1. (100) surface of Si0.5Ge0.5 in the 2×1 reconstruction with one H at each end of every dimer, etch step (*Ge)(*GeH)(*Si)Si(OH) + H2O(g) + H2O(g) → (*Ge)(*GeH)Si(OH)2 + *SiH + H2O(g) (H2O breaking the Si-Si back bond, with a second H2O as the proton's relay), central Si, starting bonds to O/Si/Ge/Ge = 1.66/2.36/2.41/2.47 Å, dissociation of the 2.36 Å bond, 1.22 nm² per cell: HSE06-D3(BJ)//r2SCAN+rVV10 (remark: r2SCAN+rVV10 missed its lab check on barriers; one random arrangement of the alloy) activation energy Ea with respect to the adsorbed reactant state 1.62 eV, ETS (relative to separated reactants) 0.72 eV, reverse barrier from the adsorbed products 1.44 eV
2. α-cristobalite SiO2(101) with 4.9 single Si-OH groups per nm², reaction O-H* + SiCl4 → O-SiCl3* + HCl (first ligand exchange), 1.63 nm² slab cell: HSE06-D3(BJ)//r2SCAN+rVV10 (remark: r2SCAN+rVV10 missed its lab check on barriers) energy barrier measured from the adsorbed state 0.87 eV, TS energy vs. separated reactants 0.38 eV, reverse barrier from the adsorbed products 1.40 eV, overall barrier height, largest energy difference between any state and a later, higher one, counting desorption 0.87 eV
3. otherwise uncovered silicon (001) surface with 2×1 periodicity, reaction Br* + H* → HBr(g) (recombinative desorption) at neighbouring atoms of two dimers in one row (Si-Br and Si-H), 2.36 nm² slab cell: r2SCAN+rVV10 (remark: this method missed its lab check on barriers; no saddle was found; the reference surface relaxed to a lower form) activation energy 2.86 eV
4. a-HfO2 with 6.7 F/nm², etch step *HfF4 + HF(g) → *HfF4-F + H (on 1 O) (HF splitting its H-F bond), initial first coordination shell of one Hf: O at 1.96, 2.03, 2.03 Å and F at 2.16, 2.18, 2.25, 2.43 Å, in-plane cell area 1.19 nm²: RPBE//r2SCAN+rVV10 (remark: not checked against measurements; a barrierless path may exist; a higher saddle may lie on the way; one patch of a glass that a learned potential made; one site of one small amorphous model; the saddle covers only a later part of the step; the surface is metastable, as it has a lower form) energy barrier from the adsorbed state 0.48 eV, ETS relative to the separated reactants -0.16 eV
5. β-Si3N4(0001) with 6.0 OH/nm² and 6.0 NH/nm², reaction O-H* + RuCpEt(CO)2 → O-RuEt(CO)2* + CpH (RuCpEt(CO)2 = dicarbonyl(cyclopentadienyl)(ethyl)ruthenium), lateral cell area: 1.50 nm²: HSE06-D3(BJ)//r2SCAN+rVV10 (remark: r2SCAN+rVV10 missed its lab check on barriers; the slab has a lower form) reaction barrier from the adsorbed state 1.67 eV, apparent activation energy relative to the separated reactants 0.95 eV